Computed values

Within r²SCAN shifted to the HSE06 gap, KBiTe2O8 (C2/c) is found to have an absorption threshold for vertical transitions at α = 1 μm⁻¹ of 3.61 eV, a computed energy difference ΔE (absorption onset minus band gap) of 0.33 eV, an absorption threshold for vertical transitions at α = 10 μm⁻¹ of 3.69 eV, an α_direct at λ = 589 nm of 0.00 per μm and an ideal solar conversion efficiency of a 0.5 micron thick PV cell without phonon-assisted absorption of 0.8 %.
titanium phosphide (Ti4P3) (I-43d) was studied in r2SCAN, where its stiffness coefficient c11 equals 322 GPa, its stiffness coefficient c12 equals 76.3 GPa and its stiffness coefficient c44 equals 62.8 GPa.
the Ta-Ru-Au compound Ta2RuAu (I4/mmm) was studied in r2SCAN, where its DOS at the Fermi level equals 0.68 per eV per atom.
C18H42N4O4 (P-1) was studied in r²SCAN+rVV10, where its hole effective mass at 4° from the b axis equals 19 m₀.